vdW-DF3-opt2 run on Sr2Rh3Sb4 (#69), (110) facet, 10.3 Å thick layer finished: density of states within about 0.2 eV of the Fermi level = 0.541 states/eV per atom
HSEsol run on Hf3S3Se2Te, two-dimensional crystal finished: ionization potential = 5.52 eV
r2SCAN+rVV10 run on Co4AgAl5 (#123), (110) facet, 8.0 Å thick layer finished: work function = 4.89 eV
rev-vdW-DF2 run on Hf2ZrTiSe8 (#3), two-dimensional crystal, layer number N = 1 finished: electron affinity = 5.41 eV
GFN1-xTB (tight binding) run on TiVN2 (P4/mmm) finished: elastic Debye temperature = 573.6 K
PET-OMat-S (machine-learned potential) run on Zr6GaBi2 (P-62m) finished: bulk modulus = 100 GPa
PBEsol run on Ba2LaRh (#129), Ca substitutional on Ba (13-fold site), substitution level 1/16 finished: calculated gap between filled and empty levels = 0.000 eV
HSE06 run on CaAl2Se4, (100) slab, slab thickness of about 7 Å, surface indexed in the ordered cell finished: electron affinity = 2.90 eV
HSE06 run on Ag2IrF6 (#162), neutral F vacancy, 27-atom supercell finished: net spin moment of the cell = 2 μB, largest spin moment on one atom = 0.776 μB
PBEsol run on NiAgCu5 (#107), (100) facet, 3.9 Å thick layer finished: net magnetic moment = 0.08 μB per atom
HISS run on Ir8Cu (#139), (100) facet, 8.1 Å thick layer finished: density of states within about 0.2 eV of the Fermi level = 0.745 states/eV per atom
HSE06 run on Au3Cu (#221) (remark: doubtful: it includes the strain energy of another functional's geometry) finished: formation energy = -0.05 eV per atom [experiment: Au3Cu (phase not stated): formation enthalpy -16.1 kJ/mol (298 K)]
r²SCAN run on Mg14InSn (#123), Ag substitutional on Mg (site 2 of 5), substitution level 1/28 finished: lattice constant a = 6.299 Å, lattice constant c = 8.940 Å, mean distance from the doped site to its 12 nearest neighbours = 3.104 Å, change in volume per atom = -1.640 %
PBEsol run on Ti4Mn4VFe3Al4 (#215) (remark: doubtful: two programs disagree under PBEsol) finished: extinction coefficient at 589 nm = 3.100, extinction coefficient at 193 nm = 1.711
r2SCAN+rVV10 run on Sc4PS4 (#87), neutral P vacancy, 36-atom host supercell, chemical potentials taken from the elemental phases finished: formation energy = 3.24 eV
PBEsol run on AuRhGeS4 (Imma) finished: calculated band gap = 0.48 eV
r²SCAN run on RhNi4Al5 (P4/mmm), (110) surface, 6.1 Å film finished: density of states within about 0.2 eV of the Fermi level = 0.485 states/eV per atom
EAM (force field) run on Ag4Al5 (I4/mmm), (100) surface, 4.3 Å film finished: surface energy = 1.17 J/m²
r2SCAN+SOC run on YCu2Ga2 (#129), (100) facet, 4.0 Å thick layer finished: surface energy = 1.38 J/m²
HSE06 run on CdZn2STeSe (#8) finished: calculated band gap = 1.81 eV
r²SCAN run on RhNiSi4 (#166), (11-20) facet, 5.8 Å thick layer finished: work function = 4.89 eV
PBEsol run on La5Sn2Ge (Pbam), (010) surface, 6.3 Å film finished: density of states within about 0.2 eV of the Fermi level = 1.286 states/eV per atom
PBEsol run on Hf5NbIn2 (#139), (100) facet, 4.3 Å thick layer finished: calculated band gap = 0.00 eV
r2SCAN+rVV10 run on CsMnTe2 (#2), neutral Te vacancy (3-fold site), 32-atom supercell (remark: doubtful: the moment doesn't fit the electron count, so bands are partly filled on this k-mesh) finished: net spin moment of the cell = 1.399 μB, largest spin moment on one atom = 4.385 μB